First-principles data

HSE06 ΔSCF on r2SCAN geometries predicts that amorphous Ga-Zn oxide (Ga:Zn = 1:1) (defect-free, quenched sample 4) (remark: such values missed their lab check; a learned potential made the glass) has a change in the mean binding-energy difference O 1s less Ga 2p (relative to crystalline β-Ga2O3) of -0.13 eV and a change in the mean binding-energy difference O 1s less Zn 2p (relative to crystalline ZnO) of -0.14 eV.